{"formula": "Li14P2O3N6", "sg": "P-3", "xc": "DFT (r2SCAN)", "average on-site force constant of Li [N/m]": 90, "average on-site force constant of P [N/m]": 734, "average on-site force constant of O [N/m]": 166, "average on-site force constant of N [N/m]": 324}
{"formula": "Gd2TiO5", "sg": "Pnma", "xc": "DFT (r2SCAN)", "average on-site force constant of Gd [N/m]": 208, "average on-site force constant of Ti [N/m]": 377, "average on-site force constant of O [N/m]": 178}
{"formula": "FeCo3", "sg": "P4/mmm", "xc": "DFT (r2SCAN)", "average on-site force constant of Fe [N/m]": 193, "average on-site force constant of Co [N/m]": 167}
{"formula": "orthorhombic CuNb2O6", "xc": "DFT (r2SCAN)", "average on-site force constant of Cu [N/m]": 186, "average on-site force constant of Nb [N/m]": 494, "average on-site force constant of O [N/m]": 226}
{"formula": "Li7VN4", "sg": "P42/nmc", "xc": "DFT (r2SCAN)", "average on-site force constant of Li [N/m]": 88, "average on-site force constant of V [N/m]": 649, "average on-site force constant of N [N/m]": 227}
{"formula": "Cu2CoF6", "sg": "Cc", "xc": "r2SCAN+U", "average on-site force constant of Cu [N/m]": 239, "average on-site force constant of Co [N/m]": 196, "average on-site force constant of F [N/m]": 122}
{"formula": "ZnRh2Se4", "sg": "Fd-3m", "xc": "DFT (r2SCAN)", "average on-site force constant of Zn [N/m]": 80, "average on-site force constant of Rh [N/m]": 253, "average on-site force constant of Se [N/m]": 168}
{"formula": "MgTaV2O6", "sg": "P1", "xc": "r2SCAN+U", "average on-site force constant of Mg [N/m]": 159, "average on-site force constant of Ta [N/m]": 444, "average on-site force constant of V [N/m]": 268, "average on-site force constant of O [N/m]": 212}
{"formula": "BaAg2SnSe2S2", "sg": "C2", "xc": "r2SCAN+rVV10", "average on-site force constant of Ag [N/m]": 56, "average on-site force constant of Ba [N/m]": 55, "average on-site force constant of Sn [N/m]": 217, "average on-site force constant of Se [N/m]": 104, "average on-site force constant of S [N/m]": 108}
{"formula": "RuP3O9", "sg": "P-1", "xc": "DFT (r2SCAN)", "average on-site force constant of Ru [N/m]": 485, "average on-site force constant of P [N/m]": 997, "average on-site force constant of O [N/m]": 394}
{"formula": "KBi2CuS4", "sg": "Cmc21", "xc": "DFT (r2SCAN)", "average on-site force constant of K [N/m]": 27, "average on-site force constant of Bi [N/m]": 92, "average on-site force constant of Cu [N/m]": 49, "average on-site force constant of S [N/m]": 80}
{"formula": "KH", "sg": "Fm-3m", "xc": "DFT (r2SCAN)", "average on-site force constant of K [N/m]": 28, "average on-site force constant of H [N/m]": 22}